DFT results

## LiGaC in F-43m
DFT-PBEsol results
harmonic average of the effective mass of holes over crystal directions: 0.279 m_e
G_VRH: 125.7 GPa
Young's modulus (Voigt–Reuss–Hill average): 284.3 GPa
elastic stiffness constant C11: 340.6 GPa
elastic stiffness constant C12: 22.57 GPa
elastic stiffness constant C44: 107.3 GPa

## In3GaS4Te2 in Cm
DFT (LDA) results
remark: doubtful
harmonic average of the effective mass of holes over crystal directions: 2.048 m_e

## Li5PO in P4/mmm
MS0 results
harmonic average of the effective mass of holes over crystal directions: 0.403 m_e

## Mg4ZnS5 in I-4m2, tetragonal
mBJ results
harmonic average of the effective mass of holes over crystal directions: 1.234 m_e

## MgZnCdSSe2 in Cc, monoclinic
DFT-r2SCAN results
harmonic average of the effective mass of holes over crystal directions: 0.464 m_e
highest zone-center phonon frequency of the computed cell: 342.1 cm^-1
energy of mixing ΔE_mix (reference states: MgCd2SSe2 and MgZn2SSe2, both in space group Cmc21): 0.811 meV per atom

## cesium dititanate in C2/m, monoclinic
DFT-HSE06 results
remark: doubtful
harmonic average of the effective mass of holes over crystal directions: 2.409 m_e

## Ba2Ca2SiGeSe8 in Pm
GAM results
harmonic average of the effective mass of holes over crystal directions: 0.711 m_e

## Na4H3F in I4/mmm
DFT-r2SCAN results
harmonic average of the effective mass of holes over crystal directions: 1.527 m_e

## Cd4Cl3FAt4 in I-42m, tetragonal
BEEF-vdW results
harmonic average of the effective mass of holes over crystal directions: 1.606 m_e

## InAl4As3Sb2 in Imm2, orthorhombic
DFT-r2SCAN results
harmonic average of the effective mass of holes over crystal directions: 0.217 m_e
G_VRH: 35.71 GPa
Young's modulus (Voigt–Reuss–Hill average): 90.19 GPa
ν (Hill average): 0.263
empirically predicted hardness HV: 5.392 GPa

## Rb2AsCl5 in I4mm, tetragonal
DFT-r2SCAN results
remark: doubtful
harmonic average of the effective mass of holes over crystal directions: 2.256 m_e

## Ca2Zn2OSe2F2 in I4/mmm
TASK results
remark: doubtful
harmonic average of the effective mass of holes over crystal directions: 1.200 m_e

## Pb2Zn2STe3 in Pm, monoclinic
WC results
harmonic average of the effective mass of holes over crystal directions: 0.359 m_e

## CsTlPb2Cl6 in R3
WC results
harmonic average of the effective mass of holes over crystal directions: 0.373 m_e

## RbPbTlBr6 in P312
DFT-PBEsol results
remark: doubtful
harmonic average of the effective mass of holes over crystal directions: 3.982 m_e

## Sr2CuInO3S in P4/nmm, tetragonal
AM05 results
harmonic average of the effective mass of holes over crystal directions: 0.910 m_e